Computed values

Q: What does r2SCAN give for B2Al2PSb2As (C2) (remark: without LO-TO splitting)?
A: The top optical phonon is 600 cm-1.

Q: What does AM05 give for BeCsSb (P6̄m2) (remark: without LO-TO splitting)?
A: The top optical phonon is 480 cm-1.

Task: estimate the r2SCAN result for Al₂Ga₃N₃P₂ (R3m).
Answer: energy of formation -0.6 eV/atom

Task: estimate the LDA result for CdMg₃S₃Te (R3m) (-1% uniaxial strain along [11-20]).
Answer: volume 25 Å³/atom

Q: What does PET-MAD-S 1.6+D3(BJ) (machine-learned potential) give for S₂Sb₂Se (R3̄m)?
A: The shear modulus (Hill average) is 20.20 GPa, the Young's modulus (Hill average) is 51.18 GPa, the elastic constant C11 is 75.76 GPa, the elastic constant C12 is 24.64 GPa, the elastic constant C13 is 23.41 GPa and the elastic constant C33 is 45.37 GPa.

Q: What does r2SCAN give for HfTiZrPd (P4mm)?
A: The resistivity from phonons at 300 K (in the basal plane) is 41.08 μΩ cm, the resistivity from phonons at 300 K (along c) is 55.77 μΩ cm, the electron-phonon coupling constant λ is 0.559 and the electrons' mean free path at 300 K is 3.105 nm.

Q: What does PET-OMat-S (machine-learned potential) give for CaRh2GaSi (I4mm)?
A: The shear modulus (Hill average) is 50.94 GPa, the Young's modulus (Hill average) is 130.5 GPa, the elastic constant C11 is 163.8 GPa, the elastic constant C12 is 68.53 GPa, the elastic constant C13 is 72.05 GPa and the elastic constant C33 is 140.5 GPa.

Task: estimate the TM result for AgAlPbTe₃ (Cm) (remark: doubtful).
Answer: mean electron mass 0.29 m_e